Computed values

Compound & Symmetry & Case & Theory & Remark & ρ(300 K) [uOhm cm] \\
\hline
NbAl & #194 & - & GGA-PBEsol & - & 19.9 \\
SrLuZn$_{2}$Ga$_{2}$ & #164 & - & r²SCAN & - & 26.3 \\
TiTa2Nb5 & I4/mmm & - & GGA-PBEsol & - & 26.0 \\
NbWRuC & P-6m2 & - & r²SCAN & - & 42.2 \\
Y$_{2}$PtCu & #123 & - & GGA-PBEsol & - & 19.4 \\
Ag$_{3}$O & #162 & - & r²SCAN & doubtful & 58.2 \\
Pt$_{3}$Cd & #187 & - & GGA-PBEsol & - & 15.0 \\
Sc3ZnAl2 & P4/mmm & - & GGA-PBEsol & - & 23.0 \\
LaCdZnAl$_{2}$ & #119 & - & GGA-PBEsol & - & 14.9 \\
CaNi$_{4}$GeP$_{2}$ & #123 & - & r²SCAN & - & 21.1 \\
Zr$_{3}$Mo$_{3}$C$_{4}$ & #5 & - & GGA-PBEsol & - & 92.9 \\
Ta2WMoAs4 & Amm2 & - & r²SCAN & - & 20.9 \\
Nb$_{2}$Mo$_{3}$N$_{5}$ & #187 & - & r²SCAN & - & 66.9 \\
V$_{2}$Rh$_{3}$Ir$_{3}$ & #187 & - & r²SCAN & - & 12.2 \\
SrPdAl3 & I4mm & - & r²SCAN & - & 13.9 \\
ScAlSi & #139 & on the lattice of ScAlGe & GGA-PBEsol & - & 23.7 \\